{"compound": "double perovskite LiSr2ReO6", "space_group": "I4/m, tetragonal", "method": "PBEsol", "lattice constant a [Å]": 5.510, "lattice constant c [Å]": 7.972, "density [g/cm³]": 6.373, "mean distance to the nearest neighbour [Å]": 2.041, "mean distance from Sr to its 12 nearest neighbours [Å]": 2.785}